Computed values

Calculations on the (100) surface of TbNiGa (Pnma) (ending in Ga over Ni) with r²SCAN yield a work function of 4.42 eV.

Calculations on the (010) surface of Sr3Pd3Zn (Cmcm) (ending in 2 Sr over Pd) with r²SCAN yield a work function of 2.32 eV.

Calculations on the (001) surface of Ti$_4$VIn$_3$ (P4/mmm) (terminated by In over Ti, In, Ti and In) with r²SCAN yield a work function of 3.69 eV.

Calculations on the (101) surface of Ca$_2$Rh$_4$ZnGa$_3$ (P$\bar{4}$m2) (terminated by half a plane of Ca over RhZn) with r²SCAN yield a work function of 3.40 eV.

Calculations on the (101) surface of Ba$_2$Pd$_4$In$_3$Sn (P$\bar{4}$m2) (terminated by Ba over Ba and PdSn) with r²SCAN yield a work function of 1.93 eV.

Calculations on the (10$\bar{1}$1) surface of Ca$_2$RhZn$_3$ (R$\bar{3}$m) (terminated by Ca over RhZn$_2$) with r²SCAN yield a work function of 2.14 eV.

With r²SCAN, we obtain for the (100) surface of Ce$_4$Tm$_{11}$S$_{22}$ (C2/m) (terminated by S over Tm) a work function of 3.99 eV.

With r²SCAN, we obtain for the (100) surface of tetragonal Mo$_5$Si$_3$ (terminated by Mo over Si) a work function of 4.08 eV.

With r²SCAN, we obtain for the (001) surface of Mn$_3$CoAl$_4$ (P4/mmm) (terminated by Al over Co) a work function of 3.32 eV.

With r²SCAN, we obtain for the (101) surface of LaCuGa$_3$ (I4mm) (terminated by half a plane of La over Ga and Ga) a work function of 3.13 eV.

Calculations on the (10$\bar{1}$1) surface of YAg$_2$Zn$_3$ (P6/mmm) (terminated by half a plane of Ag over Zn) with r²SCAN yield a work function of 4.10 eV.

With r²SCAN, we obtain for the (100) surface of Hf4CoP (P4/mcc) (ending in P over Hf) a work function of 4.57 eV.

With r²SCAN, we obtain for the (0001) surface of LaYPt2Ga2 (P-3m1) (ending in La over PtGa) a work function of 2.86 eV.

Calculations on the (021) surface of BaSrAg3 (Cmcm) (ending in BaAg over Ag) with r²SCAN yield a work function of 2.73 eV.

Calculations on the (111) surface of UAl$_2$ (Fd$\bar{3}$m) (terminated by 3 Al over U) with r²SCAN yield a work function of 4.44 eV.

Calculations on the (100) surface of ScHfGe2 (Amm2) (ending in HfGe over ScGe) with r²SCAN yield a work function of 3.74 eV.